Simulation summary

formula, case, functional, remark, initial-state O 1s core-level binding energy shift relative to the O average in the defect-free film [eV], initial-state O 1s core-level binding energy shift relative to the same atom in the defect-free structure [eV]
amorphous InGaZnO4 with a low mass density of 5.24 g cm⁻³, "O atom (bonded to 2 In, 1 Ga and 1 Zn; 3.34 Å from the defect) at an O vacancy (charge +2; the missing O was bonded to 1 Ga and 2 Zn; nearest metals Zn at 1.9 Å, Zn at 2.0 Å, Ga at 2.2 Å, Zn at 3.3 Å and Ga at 3.5 Å)", r2SCAN, "not checked against measurements; a learned potential made the glass; without the cell's charged background, about 0.2 eV higher per unit of positive charge; with the core hole its sign may differ", 0.67, 0.47